DFT results

We ran r2SCAN+rVV10 on the layered Ruddlesden-Popper perovskite Ca$_3$Zr$_2$O$_7$ ((001) film at 0% biaxial strain, space group Cmc21, the ideal Ruddlesden-Popper cell's axes a ≤ b) (remark: not checked against measurements) and found that its mean polar off-centring of zirconium along the a axis is 0.040 Å, its mean polar off-centring of zirconium along the b axis is 0.040 Å, its average Zr polar off-centering along c is 0.000 Å and its ionic polarisation (point-charge model, formal valences) is 13.9 μC cm⁻².
When perovskite CaZrO3 ((001) film at +3% biaxial strain, space group Cc, pseudocubic axes a ≤ b) is calculated with DFT-LDA (remark: not checked against measurements), the mean polar off-centring of zirconium along the a axis is 0.140 Å, the mean polar off-centring of zirconium along the b axis is 0.140 Å, the average Zr polar off-centering along c is 0.096 Å and the ionic polarisation (point-charge model, formal valences) is 50.1 μC cm⁻².